First-principles data

Crystal	Symmetry	Case	Functional	Result
ordered Ge0.5Si0.5O2 (1 1 0) surface	C2221, #20	film thickness 15.0 Å	DFT (LDA)	electron affinity (EA) 4.34 eV
NiSi2 (nickel disilicide)	Fm-3m, #225	(1 1 1) surface, film thickness 15.6 Å	DFT (PBEsol)	density of states within about 0.2 eV of the Fermi energy 0.327 states/eV per atom